Q: What does r²SCAN+U give for MnFe7As8O32 in Pm?
A: The heat of formation is -1.54 eV per atom.

Task: estimate the r2SCAN result for WRu3 in P-6m2.
Answer: heat of formation 0.08 eV per atom

Task: estimate the r2SCAN result for Cu3Au-type Pt3Cr.
Answer: heat of formation -0.34 eV per atom

Task: estimate the r2SCAN result for Rh7GaBa8F40 in P-1.
Answer: heat of formation -2.92 eV per atom

Q: What does r2SCAN give for Fe4CoBi5O15 in R3c?
A: The heat of formation is -1.42 eV per atom.

Q: What does r²SCAN+rVV10 give for In32RuAs7P24 in P1?
A: The heat of formation is -0.29 eV per atom.

Task: estimate the r2SCAN result for GaHoGe in P6_3/mmc.
Answer: heat of formation -0.66 eV per atom

Task: estimate the r2SCAN result for RuMnBa2O6 in C2/m.
Answer: heat of formation -2.31 eV per atom

Task: estimate the r²SCAN+U result for RaV4O8 in C2/m.
Answer: heat of formation -2.59 eV per atom

Q: What does r2SCAN give for CuAg5 in P4/mmm?
A: The heat of formation is 0.04 eV per atom.

Q: What does r2SCAN give for HgDyRbTe3 in Cmcm?
A: The heat of formation is -1.17 eV per atom.

Task: estimate the r2SCAN result for Ni3Ga4Al3 in Im-3m.
Answer: heat of formation -0.37 eV per atom